DFT results

[r2SCAN meta-GGA] A-lanthanum sesquioxide, pair made of an Y dopant on a La site and an interstitial H atom, defect charge of -1 (remark: such values missed their lab check, which had only other elements): La 3d initial-state CLS (binding-energy scale, perfect-crystal reference) of one atom at a distance of 6.2 Å from the defect centre = -0.20 eV